Simulation summary

Within r2SCAN-L, Sr4RhAu (space group P4/mmm) (remark: doubtful: it includes the strain energy of another functional's geometry) is found to have an E_form of -0.37 eV/atom. Al1 Ga3 Mn3 O12 Y1 (space group #148) was studied in r2SCAN meta-GGA (remark: not the ground state), where its bulk elastic modulus equals 224 GPa. Fe1 Ni4 Pt3(010) surface (space group #71) (slab thickness = 9.4 Å) was studied in r2SCAN meta-GGA, where its average nearest-neighbor distance equals 2.536 Å, its film thickness (nucleus to nucleus) equals 7.694 Å and its closest atom–atom distance equals 2.477 Å. Au incorporated on the In sublattice (Au_In) in chalcopyrite AgInS2 (1 of 8 replaced) was studied in SG4, where its substitutional energy equals 2.58 eV. Ag incorporated on the Cu sublattice (Ag_Cu) in Al2 Cu1 O4 (space group #227) (1 of 4 replaced) was studied in optB88-vdW, where its density of states N(E) averaged over approximately EF ± 0.4 eV equals 0.590 states/eV per atom, its near-EF spin polarization equals -26.23 %, its total spin magnetic moment of the cell equals 1.713 μB and its maximum local spin moment equals 0.543 μB. Cl substituting for Se in Ag2ZnGeSe4 (space group I-4) (1 in 16) was studied in r2SCANh, where its computed maximum bandgap in the neighbourhood of the Fermi energy equals 0.768 eV, its computed energy separation between the highest filled and lowest empty states equals 0.768 eV, its total spin magnetic moment of the cell equals 1 μB and its maximum local spin moment equals 0.230 μB. Au1 Ni1 Sb1 Sn1 (space group #156) was studied in MACE-MPA-0 (machine-learned potential), where its Hill-averaged shear modulus GH equals 31.25 GPa, its Hill Young's modulus EH equals 83.82 GPa, its C11 equals 127.3 GPa, its C12 equals 75.28 GPa, its C13 equals 58.08 GPa and its C33 equals 153.8 GPa. Co1 Ni1 Pt1 Si3(11-20) surface (space group #160) (slab thickness = 3.7 Å) was studied in DFT (PBEsol) (remark: doubtful: the cells may differ in a second way, such as a distortion that only some of them made, so their differences needn't come from the stated change), where its density of states N(E) averaged over approximately EF ± 0.2 eV equals 0.706 states/eV per atom. Al1 Ni4 Pd3 (space group #69) was studied in r2SCAN meta-GGA, where its atomic volume equals 12.6 Å^3/atom. Within HSE12s, Ge2 La1 Pd1 Si1 (space group #107) is found to have a computed band gap of 0.00 eV. A neutral interstitial H atom (H_i) in C2 Sb1 Sn1 Zr4 (space group #187) (32 atoms per supercell, pure elements as reference) was studied in HSE06 hybrid DFT (remark: doubtful: it includes the strain energy of another functional's geometry), where its formation energy E_f equals 0.47 eV. A neutral H interstitial in AlBAs2 (space group P1) (24-atom cell) was studied in HSE06 hybrid DFT, where its computed maximum bandgap in the neighbourhood of the Fermi energy equals 1.089 eV and its computed energy separation between the highest filled and lowest empty states equals 0.000 eV. Within N12, the (100) surface of Ti6CoCu (space group I4/mmm) (10.5 Å film) is found to have a computed band gap of 0.00 eV. Cs1 Cu5 Se3(100) surface (space group #51) (slab thickness = 19.8 Å) was studied in vdW-DF2, where its vacuum work function equals 4.45 eV. A neutral vacant O site (Va_O) (next to 1 As and 1 Mn) in As1 H2 Mn1 O5 (space group #15) (periodic cell with 36 atoms) was studied in r2SCAN meta-GGA (remark: not the ground state), where its total spin magnetic moment of the cell equals 16 μB and its maximum local spin moment equals 3.464 μB. Within r2SCAN meta-GGA, Cd1 Mg1 S2(010) surface (space group #59) (slab thickness = 15.9 Å) is found to have an E_vac − E_CBM of 3.70 eV.